| Compound | Symmetry | Theory | Result | expt. |
|---|---|---|---|---|
| USi2B2 | I4/mmm | r2SCAN | D_calc 8.13 g/cc; formation energy with respect to competing phases 483 meV per atom; E_coh 5.36 eV/atom; DOS(E_F) 0.48 per eV per atom | - |
| beta-TeI | - | optB86b-vdW | D_calc 5.45 g/cc; formation energy with respect to competing phases 8 meV per atom | density = 5.56 g/cm³ (β, single crystal, X-ray density, X-ray diffraction) |
| SrFeO4 | I41/a | r²SCAN+U | D_calc 4.18 g/cc | - |
| Li3VO4 | P-43m | r²SCAN+U | D_calc 2.70 g/cc; formation energy with respect to competing phases 25 meV per atom | - |
| TiFe2P2 | I4/mmm | r2SCAN | D_calc 6.17 g/cc; formation energy with respect to competing phases 154 meV per atom; E_coh 4.77 eV/atom; DOS(E_F) 0.48 per eV per atom | - |
| Ba2FeO3Br | P4/nmm | r²SCAN+U | D_calc 5.69 g/cc | - |
| Na4Co3O8 | P1 | r²SCAN+U | D_calc 4.05 g/cc; formation energy with respect to competing phases 216 meV per atom | - |
| Na2CdPb | P63/mmc | r2SCAN | D_calc 5.30 g/cc; formation energy with respect to competing phases -36 meV per atom; E_coh 1.75 eV/atom; DOS(E_F) 0.06 per eV per atom | - |
| Ca2P2Se6 | P21/c | r2SCAN | D_calc 4.04 g/cc; formation energy with respect to competing phases -83 meV per atom; E_coh 3.67 eV/atom | - |
| Ti2Ni | I4/mcm | PBE | D_calc 5.72 g/cc; formation energy with respect to competing phases 31 meV per atom; E_coh 5.38 eV/atom; DOS(E_F) 1.51 per eV per atom | - |
| YMnFeO4 | R3m | r²SCAN+U | D_calc 4.85 g/cc; formation energy with respect to competing phases 34 meV per atom | - |
| Na2MgMnSe4 | P21/m | r2SCAN | D_calc 4.19 g/cc; formation energy with respect to competing phases 32 meV per atom; E_coh 3.24 eV/atom; DOS(E_F) 0.32 per eV per atom | - |